Simulation summary

formula & system & method & remark & E(+1/0) − E$_{V}$, with E$_{V}$ of In$_{0.5}$Ga$_{0.5}$As [eV] & E(+1/-1) − E$_{V}$, with E$_{V}$ of In$_{0.5}$Ga$_{0.5}$As [eV] & E(0/-1) − E$_{V}$, with E$_{V}$ of In$_{0.5}$Ga$_{0.5}$As [eV] \\
\hline
(V_O + H) near the interface of cation-terminated In$_{0.5}$Ga$_{0.5}$As(001) with overlying Al$_{2}$O$_{3}$ & 0.1 Å into the In0.5Ga0.5As from interface 1, the upper cation-terminated (001) face of In0.5Ga0.5As against Al2O3 & HISS & one site in one model; one charge is only metastable; the passivant doesn't stay bonded at the defect; the same calculation in HSE06 missed its lab check & 1.35 & 1.27 & 1.19 \\